{"formula": "gaseous SeCl(NHMe)", "case": "name: chloro(methylamido)selenium", "xc": "ωB97M-V//ωB97X-D3(BJ)", "N 2p share of the extra electron's orbital in the fragmented anion [%]": 33, "Se 4p share of the extra electron's orbital in the fragmented anion [%]": 32, "Cl 3p share of the extra electron's orbital in the fragmented anion [%]": 30, "root-mean-square radius of the extra electron's orbital in the fragmented anion [Å]": 2.4}